Relaxed structures from a DFT study of one S atom on free-standing monolayer 1H-WS2 with one S vacancy in the upper face

They can include metastable forms, forms that only their symmetry keeps from distorting, and reference structures, such as a clean host or a free molecule. Many lattices were held, and may come from another functional. Learned potentials proposed many of the starting structures, and made any amorphous part.

A sheet (54 S and 27 W atoms, net moment 2 μB), relaxed in r2SCAN+rVV10:
81
Lattice="14.2861 8.2481 0 -14.2861 8.2481 0 0 0 17" pbc="T T F"
S -0.001 16.485 5.733
S -1.603 2.725 5.84
S 1.601 2.725 5.839
S -11.12 8.259 5.837
S 11.118 8.26 5.84
S -1.569 13.734 5.84
S 1.566 13.734 5.838
S -6.35 5.494 5.903
S -3.179 5.489 5.898
S -0.001 5.496 5.88
S 3.177 5.489 5.897
S 6.348 5.494 5.904
S -7.942 8.246 5.898
S -4.764 8.243 5.911
S -1.591 8.241 5.906
S 1.588 8.241 5.904
S 4.762 8.243 5.91
S 7.939 8.246 5.899
S -9.522 10.995 5.892
S -6.35 10.99 5.904
S -3.172 10.99 5.9
S -0.001 10.985 5.894
S 3.17 10.989 5.898
S 6.348 10.99 5.903
S 9.52 10.994 5.893
S -4.766 13.738 5.883
S 4.764 13.738 5.881
W -12.773 9.112 7.344
W 12.772 9.112 7.347
W 0 14.734 7.346
W -3.168 3.643 7.443
W -0.001 3.625 7.404
W 3.166 3.642 7.442
W -9.551 9.159 7.442
W 9.547 9.16 7.444
W -1.577 11.924 7.445
W 1.575 11.924 7.443
W -3.145 14.673 7.406
W 3.143 14.674 7.403
W -7.948 6.412 7.453
W -4.762 6.405 7.466
W -1.585 6.397 7.455
W 1.584 6.397 7.454
W 4.759 6.405 7.466
W 7.946 6.412 7.455
W -6.358 9.159 7.466
W -3.174 9.162 7.467
W -0.001 9.159 7.461
W 3.172 9.162 7.466
W 6.355 9.159 7.466
W -7.939 11.907 7.46
W -4.756 11.913 7.456
W 4.753 11.914 7.454
W 7.936 11.907 7.46
S -1.528 2.647 8.954
S 1.528 2.646 8.951
S 0 5.445 8.996
S -6.36 5.494 9.019
S -3.165 5.471 9.015
S 3.163 5.47 9.015
S 6.356 5.493 9.019
S -11.216 8.241 8.956
S -7.967 8.243 9.013
S -4.765 8.242 9.026
S -1.585 8.233 9.02
S 1.584 8.233 9.02
S 4.762 8.242 9.025
S 7.963 8.244 9.015
S 11.214 8.242 8.959
S -9.54 10.981 9.01
S -6.347 10.997 9.02
S -3.162 11.012 9.017
S 0 11.008 9.012
S 3.16 11.013 9.015
S 6.344 10.998 9.019
S 9.537 10.983 9.011
S -4.725 13.762 8.995
S -1.536 13.827 8.958
S 1.537 13.826 8.956
S 4.723 13.763 8.993
S 0.001 2.352 11.267

A sheet (54 S and 27 W atoms), relaxed in r2SCAN+rVV10:
81
Lattice="14.2861 8.2481 0 -14.2861 8.2481 0 0 0 17" pbc="T T F"
S 11.064 8.29 5.976
S -14.284 8.246 7.74
S -1.6 2.72 7.849
S 1.596 2.731 7.842
S -11.123 8.267 7.839
S -1.568 13.743 7.842
S 1.562 13.743 7.841
S 4.763 2.751 7.887
S -6.351 5.501 7.898
S -3.178 5.489 7.895
S -0.002 5.499 7.878
S 3.176 5.492 7.891
S 6.352 5.502 7.899
S -4.763 8.247 7.902
S -1.591 8.246 7.897
S 1.587 8.247 7.897
S 4.76 8.248 7.903
S -7.942 8.252 7.892
S 7.937 8.255 7.897
S 11.12 8.28 7.899
S -6.35 10.996 7.897
S -3.17 10.998 7.895
S -0.001 10.992 7.889
S 3.169 10.997 7.893
S 6.347 10.996 7.902
S 9.515 11.001 7.893
S -4.758 13.746 7.881
S 4.761 13.745 7.878
W -1.48 0.885 9.371
W -3.168 3.643 9.446
W -0.004 3.633 9.407
W 3.164 3.646 9.439
W -11.144 6.432 9.403
W -7.949 6.419 9.449
W -1.586 6.405 9.449
W 1.585 6.403 9.448
W -12.77 9.121 9.352
W -9.548 9.166 9.438
W -1.572 11.931 9.442
W 1.575 11.929 9.44
W -3.14 14.65 9.419
W 0 14.743 9.354
W -6.349 3.669 9.459
W 6.346 3.663 9.453
W -4.762 6.411 9.459
W 4.757 6.41 9.459
W 7.95 6.42 9.452
W -6.356 9.164 9.458
W -3.173 9.168 9.459
W -0.002 9.164 9.454
W 3.17 9.169 9.459
W 6.35 9.161 9.463
W 9.513 9.186 9.457
W -4.758 11.92 9.451
W 4.752 11.92 9.451
S 11.205 8.25 10.94
S -1.537 2.675 10.973
S 1.537 2.663 10.957
S 4.746 2.74 11.006
S -4.754 2.756 11.023
S -9.563 5.521 10.991
S -6.361 5.505 11.015
S -3.164 5.478 11.009
S 0 5.458 10.991
S 3.162 5.475 11.009
S 6.356 5.498 11.011
S -11.211 8.247 10.957
S -4.764 8.248 11.018
S -1.586 8.24 11.013
S 1.582 8.239 11.012
S 4.756 8.246 11.02
S 7.946 8.244 11.023
S -7.964 8.25 11.008
S -6.348 11.001 11.013
S -3.162 11.017 11.009
S 0.001 11.01 11.009
S 3.16 11.017 11.011
S 6.341 11.004 11.015
S -4.733 13.759 11.001
S -1.527 13.825 10.972
S 1.539 13.83 10.957

A sheet (54 S and 27 W atoms), relaxed in r2SCAN+rVV10:
81
Lattice="14.2861 8.2481 0 -14.2861 8.2481 0 0 0 17" pbc="T T F"
S 0.001 0.022 5.944
S 0 0.022 7.878
S -4.765 2.773 7.931
S -1.606 2.751 7.884
S 1.601 2.751 7.882
S 4.762 2.772 7.93
S -9.528 5.522 7.921
S -6.351 5.521 7.936
S -3.179 5.517 7.931
S -0.002 5.517 7.918
S 3.176 5.516 7.928
S 6.349 5.521 7.932
S 9.527 5.522 7.919
S -11.121 8.293 7.884
S -7.94 8.273 7.932
S -4.763 8.27 7.941
S -1.59 8.27 7.934
S 1.586 8.27 7.932
S 4.761 8.27 7.938
S 7.938 8.274 7.929
S 11.12 8.293 7.882
S -6.35 11.018 7.934
S -3.171 11.019 7.93
S -0.001 11.019 7.931
S 3.169 11.02 7.93
S 6.348 11.02 7.934
S -1.563 13.766 7.883
S 1.562 13.766 7.884
W -1.549 0.915 9.408
W 1.548 0.916 9.408
W -0.001 3.65 9.448
W -11.145 6.456 9.45
W 11.143 6.456 9.448
W -0.001 14.731 9.408
W -6.35 3.687 9.494
W -3.165 3.674 9.482
W 3.162 3.674 9.48
W 6.348 3.688 9.492
W -7.946 6.441 9.489
W -4.762 6.433 9.498
W -1.589 6.429 9.486
W 1.586 6.429 9.485
W 4.76 6.433 9.494
W 7.944 6.441 9.485
W -9.543 9.184 9.482
W -6.355 9.187 9.497
W -3.172 9.19 9.496
W -0.001 9.188 9.492
W 3.17 9.19 9.495
W 6.353 9.187 9.495
W 9.541 9.184 9.481
W -4.755 11.94 9.486
W 4.753 11.94 9.487
W -1.582 11.954 9.481
W 1.58 11.953 9.482
S -1.545 2.704 11.011
S 1.543 2.705 11.01
S -4.751 2.763 11.046
S 4.749 2.765 11.045
S -9.56 5.539 11.029
S -3.166 5.505 11.05
S -0.001 5.482 11.027
S 3.164 5.505 11.047
S 6.355 5.522 11.05
S 9.557 5.54 11.027
S -11.192 8.266 11.012
S -7.957 8.27 11.05
S 1.584 8.263 11.05
S 7.955 8.27 11.048
S 11.19 8.265 11.01
S -3.166 11.037 11.048
S -0.001 11.034 11.045
S 3.163 11.035 11.048
S -1.551 13.841 11.011
S 1.55 13.84 11.011
S -6.358 5.521 11.053
S -4.763 8.271 11.056
S -1.585 8.264 11.051
S 4.761 8.27 11.053
S -6.346 11.026 11.051
S 6.343 11.024 11.051

A sheet (54 S and 27 W atoms), relaxed in r2SCAN+rVV10:
81
Lattice="14.2861 8.2481 0 -14.2861 8.2481 0 0 0 17" pbc="T T F"
S -0.911 0.525 6.295
S -13.565 7.831 6.899
S 1.631 2.728 7.364
S -1.723 2.905 7.383
S -10.929 8.252 7.426
S 10.908 8.286 7.383
S 1.674 13.585 7.426
S -1.548 13.717 7.363
S -4.818 2.781 7.545
S -9.461 5.462 7.532
S -3.206 5.541 7.542
S 0.001 5.533 7.469
S 3.193 5.494 7.513
S 6.349 5.491 7.538
S 1.605 8.245 7.543
S -1.582 8.25 7.539
S 7.884 8.253 7.542
S -9.481 10.991 7.516
S -6.339 10.982 7.544
S -3.163 10.982 7.513
S 0.026 10.961 7.515
S -4.792 13.727 7.469
S -6.34 5.5 7.584
S -7.88 8.236 7.558
S -4.752 8.25 7.572
S 4.764 8.237 7.571
S 3.213 10.953 7.558
S 6.352 10.987 7.584
W -1.627 0.938 8.709
W -12.688 9.072 8.807
W 0.084 14.698 8.807
W -0.001 3.612 8.919
W 11.157 6.441 8.918
W 3.164 3.623 9.027
W -11.1 6.408 9.003
W -1.557 11.942 9.026
W -6.356 3.668 9.145
W -3.196 3.688 9.075
W -7.925 6.415 9.129
W -4.756 6.426 9.141
W -1.581 6.406 9.081
W 1.589 6.388 9.068
W 4.762 6.39 9.107
W 7.947 6.413 9.081
W 3.179 9.142 9.13
W -9.486 9.163 9.083
W -6.329 9.17 9.13
W -3.154 9.175 9.108
W 0.008 9.154 9.097
W 6.342 9.152 9.14
W 9.494 9.171 9.074
W -7.925 11.91 9.098
W -4.738 11.924 9.068
W 1.606 11.88 9.083
W 4.767 11.902 9.129
S -1.523 2.609 10.451
S 1.506 2.588 10.473
S -11.223 8.247 10.521
S 11.264 8.26 10.451
S 1.531 13.841 10.521
S -1.489 13.896 10.472
S 4.735 2.747 10.634
S 0.007 5.388 10.574
S 3.149 5.431 10.626
S -9.569 5.524 10.647
S -0.012 11.02 10.634
S -3.13 11.052 10.626
S -4.664 13.794 10.573
S -4.736 2.733 10.67
S -6.347 5.505 10.705
S -3.142 5.486 10.668
S 6.371 5.49 10.658
S -1.57 8.232 10.658
S 1.576 8.205 10.661
S 4.756 8.21 10.692
S 7.963 8.225 10.668
S -7.939 8.255 10.685
S -4.733 8.271 10.692
S -6.318 11.028 10.661
S 3.166 10.994 10.684
S 6.344 10.991 10.705
